First-principles data

According to r2SCAN+SOC, InPRb2 [Amm2, No. 38] has a spin-orbit-induced spin splitting in the valence band of 7 meV, a spin splitting of the conduction band of 15 meV and a spin-splitting coefficient α for conduction electrons of 0.10 eV Å.
According to HSE, Ca2N2Rh [I4/mmm, No. 139] has a calculated energy gap of 0.00 eV.
At the HSE level, O9Ti3Y2 [Pnma, No. 62] shows a calculated energy gap of 3.88 eV.
According to r²SCAN, Pd2SiSnSr [P4/nmm, No. 129] has a real part ε1 of the complex permittivity for 633 nm light of -12 and an Im(ε) at 633 nm of 11.